Compound & System & Functional & Remark & Result \\
\hline
otherwise hydrogen-covered silicon (110) face & band of the antisymmetric Si-H stretch of SiH3 bonded to Si (2 modes per cell) at the reacting site before the step Si2H5* → SiH* + SiH4(g) (at two bonded surface atoms (Si-Si2H5 and Si-H)), slab model with a cell area of 1.3 nm² & PBEsol & not checked against measurements; rough, from few k-points & integrated IR absorption intensity per cell, summed over both in-plane polarisations 160 km/mol \\
α-cristobalite SiO2(101) with a single-silanol density of 4.9 nm⁻² & band of the antisymmetric N-C stretch of CH3 bonded to N (mixed with the rock of CH3 bonded to N; skeletal bend at HfH bonded to five C, N and O; one mode per cell) at the reacting site after the step O-Hf(C5H5)(NMe2)2* → O-HfH(C5H5)(NMe2)* + MeN=CH2 (earlier: HfCp(NMe2)3 binds at O-H and loses NMe2 as HNMe2), slab model with a cell area of 1.6 nm² & r²SCAN+rVV10 & not checked against measurements; the product may have lower forms & IR intensity per cell with the field normal to the surface 25 km/mol \\